crystal & case & method & Si-B distance (bond to the leaving group) [Å] & Si-O distance (new bond) [Å] & angle between the new bond and the bond to the leaving group [degrees] \\
\hline
second intermediate in the aqueous cleavage of the Si-B bond of SiF3-BH3⁻ (a cluster model of boron-doped silicon) by water & 3 further explicit waters, in pure water, associative path; at this point: adduct & B3LYP-D4/C-PCM & 2.190 & 1.667 & 128 \\